Calculated properties

Na3SbO4 (P2/c) by r2SCAN meta-GGA -> bulk modulus K 78 GPa
F₂K₂O₂Ti (P2₁/m) by r2SCAN+rVV10 -> bulk modulus K 69 GPa
orthorhombic perovskite O₃RhTb by r2SCAN meta-GGA -> bulk modulus K 209 GPa
B₈BeLu₂Ni (Amm2) by r2SCAN meta-GGA -> bulk modulus K 199 GPa
BaI₄Sn (P2/c) by r2SCAN+rVV10 -> bulk modulus K 21 GPa
PrB4C2 (I4/mmm) by r2SCAN meta-GGA -> bulk modulus K 229 GPa
LaSi₃Tc (I4mm) by r2SCAN meta-GGA -> bulk modulus K 105 GPa
B₂CsO₆Ta (R-3m) by r2SCAN meta-GGA -> bulk modulus K 65 GPa
ThRhSb (F-43m) by r2SCAN meta-GGA -> bulk modulus K 120 GPa
Cr4AlB4 (Immm) by r2SCAN meta-GGA -> bulk modulus K 244 GPa
BeLi₂O₂ (Pbcn) by r2SCAN meta-GGA -> bulk modulus K 110 GPa
B₂HfO₆Sr (R-3) by r2SCAN meta-GGA -> bulk modulus K 112 GPa
CaYCd2 (Fm-3m) by r2SCAN meta-GGA -> bulk modulus K 48 GPa
CeTiO4 (P21/c) by r2SCAN meta-GGA -> bulk modulus K 165 GPa
SiTeTh (I4/mmm) by r2SCAN meta-GGA -> bulk modulus K 76 GPa
B₄Fe₄Zn (Immm) by r2SCAN meta-GGA -> bulk modulus K 219 GPa
Ga₅Ni (I4/mcm) by r2SCAN meta-GGA -> bulk modulus K 91 GPa
NaTl-type InNa by r2SCAN meta-GGA -> bulk modulus K 28 GPa
Li₂NaSe₄Ta (I-42m) by r2SCAN meta-GGA -> bulk modulus K 24 GPa
beta-O₅PV (Pnma) by r2SCAN meta-GGA -> bulk modulus K 51 GPa
LuSeF (Pnma) by r2SCAN meta-GGA -> bulk modulus K 85 GPa
Nb12Ge3Sb (Fm-3) by r2SCAN meta-GGA -> bulk modulus K 182 GPa
pyrite-type CdO₂ by r2SCAN meta-GGA -> bulk modulus K 127 GPa